Computed values

When a 2D sheet of ordered MoSe0.5S1.5 is calculated with rSCAN (remark: doubtful), the electron affinity (EA) is 3.88 eV.

When a 2D sheet of tetragonal AuBr [#138] (4 layers) is calculated with LDA, the electron affinity (EA) is 4.04 eV.

We ran PBEsol on the (100) surface of HfSnO4 [Cmmm] (10.2 Å film) and found that its electron affinity (EA) is 6.14 eV.

We ran HSE06@PBE on a (0001)-oriented surface of corundum-type In2O3 (9.7 Å film) and found that its electron affinity (EA) is 4.91 eV. When In2O3 (Ia-3) is measured, the electron affinity is 4.5 eV.

When a (11-20)-oriented surface of trigonal LiBSe2 [#156] (5.3 Å film) is calculated with HSE06@PBE, the electron affinity (EA) is 3.62 eV.

When a 2D sheet of rhombohedral Sb2SeTe2 [#160] (3 layers) is calculated with PBE+D3(BJ) (remark: doubtful), the electron affinity (EA) is 4.90 eV.

When a 2D sheet of GeSb2STe3 is calculated with HSE06 (remark: doubtful), the electron affinity (EA) is 4.63 eV.

We ran PBE on the (001) surface of galena (PbS) [Fm-3m] (17.7 Å film) and found that its electron affinity (EA) is 3.34 eV. Experimentally, PbS (Fm-3m) has an electron affinity of 4.6 eV (300 K).

We ran PBE on a (010)-oriented surface of fergusonite LaNbO4 [#15] (17.1 Å film) and found that its electron affinity (EA) is 3.20 eV.

We ran HSE06@PBE on a (11-20)-oriented surface of rhombohedral Ga2O3 [#148] (5.1 Å film) and found that its electron affinity (EA) is 4.86 eV. In the lab, Ga2O3 (C2/m) shows an electron affinity of 4 eV (approximate).

When the (110) surface of 3C-SiC [F-43m] (4.6 Å film, hydrogen-capped) is calculated with PBE, the electron affinity (EA) is 2.52 eV.

We ran RPBE on a (001)-oriented surface of orthorhombic SrH2 (18.0 Å film) and found that its electron affinity (EA) is 1.24 eV.

We ran r²SCAN+rVV10 on a sheet of Ge2SeTe [P21/m] (2 layers) (remark: doubtful: the cells may differ in a second way, such as a distortion that only some of them made, so their differences needn't come from the stated change) and found that its electron affinity (EA) is 3.90 eV.

We ran PBEsol on a (110)-oriented surface of InSb (11.7 Å film) and found that its electron affinity (EA) is 3.87 eV. Measurements on it find an electron affinity of 4.59 eV (single crystal, (110) face, photoelectric threshold minus gap).

When a (110)-oriented surface of orthorhombic Li2SiO3 [#36] (14.0 Å film) is calculated with PBEsol, the electron affinity (EA) is 1.49 eV.

When the (010) surface of InGa3As4 [Cm] (4.1 Å film) is calculated with PBEsol, the electron affinity (EA) is 3.74 eV.